| Crystal | Symmetry | Case | Functional | Remark | ΔE_sub [eV] |
|---|---|---|---|---|---|
| monoclinic HfPtS₂Te₂ | Pm | P incorporated on the S sublattice (next to 1 Hf and 2 Pt), 1 in 8 | rev-vdW-DF2 | - | 1.10 |
| cubic Si₇Ge | P-43m | Ga incorporated on the Ge sublattice, 1 in 4 | PBEsol | doubtful | 0.49 |
| orthorhombic WGeSi | Amm2 | Bi incorporated on the Ge sublattice (next to 5 Ge and 5 W), 1 in 8 | PET-MAD-S 1.6 (machine-learned potential) | - | 2.95 |
| WS₂ | - | Br incorporated on the S sublattice in a sheet, 1 in 24 | r2SCAN | doubtful: it includes the strain energy of another functional's geometry | 2.13 |
| trigonal Hf₃WAl₂C₂ | P3m1 | Si incorporated on the C sublattice (next to 3 Hf and 3 W), 1 in 8 | r2SCAN+rVV10 | doubtful: it includes the strain energy of another functional's geometry | 2.72 |
| monoclinic Zn₃S₂Se | Cm | Cl incorporated on the Se sublattice (site 2 of 2), 1 in 6 | PW91 | doubtful: it includes the strain energy of another functional's geometry | 1.19 |
| orthorhombic CoCuSi₂ | Pmc2₁ | Pd incorporated on the Co sublattice, 1 in 8 | r2SCAN+rVV10 | doubtful: it includes the strain energy of another functional's geometry | 0.28 |
| Sn3PbTe4 | Pm-3m | Sb substituting for Te (next to 6 Sn), 1 in 16 | PET-OMAD-S (machine-learned potential) | - | 0.70 |
| trigonal HfZrTiN₃ | P3m1 | C incorporated on the N sublattice (next to 3 Hf and 3 Zr), 1 in 12 | LDA | doubtful: it includes the strain energy of another functional's geometry | 2.29 |
| monoclinic AlB₄Sb₅ | Cm | Se incorporated on the Sb sublattice (site 2 of 5), 1 in 15 | PBE | - | 1.17 |
| TaNbW2Se8 | Pmm2 | Bi substituting for Se (site 3 of 4), 1 in 16 | r2SCAN+rVV10 | doubtful: it includes the strain energy of another functional's geometry | 2.01 |
| tetragonal YCuAsP | P4/nmm | Zr incorporated on the Y sublattice, 1 in 8 | PET-OMat-S (machine-learned potential) | - | 0.69 |
| BiSb3S3Te3 | - | Sn substituting for Sb (site 2 of 3) in a sheet, 1 in 6 | r2SCAN | - | -0.03 |
| ilmenite-type MgSnO₃ | - | Na incorporated on the Mg sublattice, 1 in 8 | LDA | doubtful: it includes the strain energy of another functional's geometry | 4.49 |
| HfMoCN | P3m1 | Ti substituting for Hf, 1 in 9 | PBE | doubtful: it includes the strain energy of another functional's geometry | -0.17 |
| IrRh4Al5 | P4/m | Sn substituting for Al (next to 8 Rh), 1 in 15 | PET-MAD-S 1.6 (machine-learned potential) | - | 2.15 |
| In₆TeSe₃S₂ | - | I incorporated on the S sublattice in a sheet, 1 in 6 | MACE-MPA-0+D3(BJ) (machine-learned potential) | - | 0.10 |
| cubic CuS₂ | Pa-3 | Br incorporated on the S sublattice, 1 in 16 | r2SCAN | doubtful: it includes the strain energy of another functional's geometry | 0.86 |
| monoclinic Ga₂In₃As₅ | Cm | Zn incorporated on the In sublattice (site 3 of 3), 1 in 9 | PBEsol | doubtful | 0.36 |
| tetragonal Sr₂TiTaO₆ | I4/m | Zr incorporated on the Ta sublattice, 1 in 4 | PBE | doubtful: it includes the strain energy of another functional's geometry | -1.48 |
| TiPtSTe3 | Pm | Se substituting for Te (site 2 of 3), 1 in 12 | LDA | doubtful: it includes the strain energy of another functional's geometry | -0.10 |
| rhombohedral GaAl₃O₆ | R3 | Ge incorporated on the Ga sublattice, 1 in 4 | PBE | doubtful: it includes the strain energy of another functional's geometry | 2.77 |
| hexagonal SbNbS₄ | P-6m2 | I incorporated on the S sublattice (next to 3 Sb), 1 in 16 | PBE | doubtful: it includes the strain energy of another functional's geometry | -0.82 |
| orthorhombic TiSi₃O₈ | Immm | P incorporated on the O sublattice (site 2 of 3), 1 in 24 | PW91 | doubtful: it includes the strain energy of another functional's geometry | 8.53 |
| InGa2N3 | P3m1 | Mn substituting for Ga (site 1 of 4), 1 in 12 | r2SCAN | doubtful: it includes the strain energy of another functional's geometry | 1.10 |
| KAlGeO4 | P31c | Ga substituting for Ge, 1 in 6 | PBEsol | - | 2.32 |
| rhombohedral YZnGaO₄ | R3m | In incorporated on the Zn sublattice, 1 in 4 | PBEsol | - | 0.95 |
| orthorhombic Ti₃Ta₂Si₃ | Ama2 | Sb incorporated on the Si sublattice (site 3 of 3), 1 in 12 | SevenNet-0 (machine-learned potential) | - | 1.31 |
| Li2MgSi | P-43m | Zn substituting for Li (site 1 of 3), 1 in 16 | LDA | doubtful: it includes the strain energy of another functional's geometry | 0.86 |
| rhombohedral SrHfP₂ | R-3m | Ba incorporated on the Sr sublattice, 1 in 7 | MACE-MPA-0 (machine-learned potential) | - | 0.52 |
| tetragonal AgInS₂ | - | Hg incorporated on the Ag sublattice, 1 in 8 | PBEsol | - | 0.70 |
| B2 RuAl | Pm-3m | As substituting for Al, 1 in 16 | r2SCAN | - | 0.57 |